Computed values

Task: estimate the r2SCAN+rVV10 result for the reaction Hf-O-H* + ZnEt2 → Hf-O-ZnEt* + C2H6 (next cycle's ligand exchange; following O-H* + HfCl4 → O-HfCl3* + HCl and then O-HfCl3* + H2O → O-HfCl2(OH)* + HCl and then O-HfCl2(OH)* + H2O → O-HfCl(OH)2* + HCl and then O-HfCl(OH)2* + H2O → O-Hf(OH)3* + HCl; the grafted Hf is bonded to one O and one OH of the surface) on α-cristobalite SiO2(101) surface with a single-silanol density of 4.9 nm⁻² (in-plane supercell area 1.63 nm²).
Answer: ΔZPE‡ (transition state minus adsorbed state) -0.12 eV, ZPE correction to the apparent activation barrier, measured from the separated reactants -0.08 eV, zero-point vibrational energy (ZPVE) correction to the adsorption energy of the reactant before it reacts 0.04 eV and zero-point energy correction to the reaction energy from the separated reactants to the separated products 0.03 eV

Task: estimate the r2SCAN+rVV10 result for the etch step (*Ge)2(*GeCl)SiCl → the surface without it + SiCl2(g) (SiCl2 leaving, with its neighbour's Cl) on (2×1)-reconstructed Si0.5Ge0.5(100) surface with each dimer atom terminated by one chlorine atom (at the Si that starts bonded to Cl at 2.04, Ge at 2.38, Ge at 2.39 and Ge at 2.46 Å, whose 2.39 Å bond breaks, whose 2.38 Å bond breaks, whose 2.46 Å bond breaks, 1.22 nm² cell) (remark: one random arrangement of the alloy).
Answer: zero-point correction to the activation barrier -0.07 eV

Task: estimate the r2SCAN+rVV10 result for the etch step (*Si)2(*SiF)Si• + HBr(g) → (*Si)2(*SiF)SiBr + H(g) (the dangling bond taking Br from HBr) on Si(100)-(2×1), with one F on each dimer atom (1.18 nm² cell).
Answer: zero-point energy correction to the activation barrier, relative to the adsorbed state -0.15 eV, zero-point vibrational energy correction to the TS energy, with separated reactants as the zero of energy -0.12 eV, ΔZPE_ads (before reaction) 0.04 eV and zero-point energy correction to the reaction energy, from separated reactants to separated products -0.13 eV

Q: What does r2SCAN+rVV10 give for the reaction O-H* + GaMe3 → O-GaMe2* + CH4 (first ligand exchange) on Ge(100)-(2×1), with one OH and one H on each dimer, and every OH on the same side of the row (1.28 nm² cell)?
A: The ΔZPE‡ (transition state minus adsorbed state) is -0.10 eV, the ZPE correction to the apparent activation barrier, measured from the separated reactants is -0.05 eV, the zero-point vibrational energy (ZPVE) correction to the adsorption energy of the reactant before it reacts is 0.05 eV and the zero-point energy correction to the reaction energy from the separated reactants to the separated products is 0.03 eV.

Q: What does r2SCAN+rVV10 give for the reaction SiH2Cl* → SiH2* + Cl* (further dissociation; following SiH2Cl2 → SiH2Cl* + Cl*; the grafted Si is bonded to three Ru of the surface) on Ru(0001) clean surface (in-plane supercell area 1.01 nm²) (remark: a ligand had already left the adsorbed group, unlike in the equation; the starting fragment isn't quite the equation's)?
A: The ΔZPE‡ is 0.03 eV and the zero-point correction to ΔE_rxn is 0.05 eV.

Task: estimate the r2SCAN+rVV10 result for the ligand transfer O* + NbF5 → O-NbF4* + F*, which hands F to a top Al atom (originally bonded to 3 O) on bare amorphous Al2O3 (1.11 nm² cell) (remark: a ligand has nearly transferred in the adsorbed state; one patch of a glass that a learned potential made; other bonds change too).
Answer: zero-point energy correction to the activation barrier, relative to the adsorbed state -0.03 eV and ΔZPE_ads (before reaction) 0.07 eV

Q: What does r2SCAN+rVV10 give for the etch step (*N)2SiF2 + COF2(g) → (*N)SiF3 + *N(COF) (COF2 breaking the Si-N back bond; once the site has reacted with 1 HF) on amorphous Si3N4 surface with 4.3 F/nm² and 4.3 NH/nm² (attack on the 1.72 Å bond of the Si with pre-reaction bonds to F (1.58, 1.58 Å) and N (1.72, 1.74 Å), in a cell of 1.16 nm²) (remark: one patch of a glass that a learned potential made; one site of one small amorphous model; the surface is metastable, as it has a lower form)?
A: The ΔZPE‡ (relative to the adsorbed state) is -0.01 eV, the change in zero-point energy from the separated reactants to the transition state is 0.02 eV and the zero-point vibrational energy (ZPVE) correction to the pre-reaction adsorption energy is 0.03 eV.

Task: estimate the r2SCAN+rVV10 result for the etch step *Zr + *OH + HCl(g) → *Zr-Cl + H2O(g) (HCl turning OH into H2O; once the site has reacted with 1 HCl) on pristine monoclinic ZrO2(-111) (1.33 nm² slab cell).
Answer: zero-point energy correction to the activation barrier, relative to the adsorbed state -0.01 eV, zero-point vibrational energy correction to the TS energy, with separated reactants as the zero of energy 0.05 eV and ΔZPE_ads (before reaction) 0.06 eV